The (1 0 1) facet of Zr₄AgIn₃ (space group #139) was studied in r2SCAN, where its work function equals 3.62 eV.